Simulation summary

DFT-r2SCAN run on Ta₂Ni₈Cu₂Zn₅Al₃ (space group R3m, No. 160) finished: magnetization M = 0.00 μB per atom
DFT-r2SCAN run on Ni₃Pd₁₃Te₂ (space group P4/mmm, No. 123) finished: magnetization M = 0.10 μB per atom
HSEsol run on β-NaFeO2-type magnesium tin nitride finished: magnetization M = 0.00 μB per atom
r2SCAN+U run on PrCoO₃ (praseodymium cobaltate) (space group R3̄c, No. 167) finished: calculated density = 7.50 g/cm³, energy relative to competing phases = -33 meV atom⁻¹ [expt.: PrCoO3 (perovskite, Pnma): density 7.575 g/cm³ (from unit-cell volume)]
DFT-r2SCAN run on SrZnGa₂S₅ (space group Pna2₁, No. 33) finished: formation energy from the elements = -1.21 eV per atom
r2SCAN+rVV10 run on BePtSe₃ (space group P6₃/mmc, No. 194) finished: calculated density = 6.78 g/cm³, energy relative to competing phases = 98 meV atom⁻¹, crystal binding energy relative to isolated atoms = 4.17 eV per atom
DFT-r2SCAN run on Zn₂AuInO₄ (space group P6₃/mmc, No. 194) finished: compression modulus = 146 GPa
r2SCAN+rVV10 run on CsTlCrGeBr6 (space group I4/m) finished: calculated density = 5.07 g/cm³, energy relative to competing phases = 80 meV atom⁻¹, crystal binding energy relative to isolated atoms = 3.06 eV per atom
r2SCAN+U run on Mn2WO6 (space group Cm) (remark: the magnetic order is undecided) finished: magnetization M = 0.89 μB per atom
r2SCAN+rVV10 run on NbWS₅ (space group P1, No. 1) finished: V/N = 19.5 Å³/atom
r2SCAN+U run on La4Ti2ReO12 (space group R-3) finished: calculated VBM–CBM gap = 1.27 eV
r2SCAN+rVV10 run on Sn₄O(PO₄)₂ (space group I4̄2m, No. 121) finished: rigidity modulus = 9 GPa, E-modulus = 24 GPa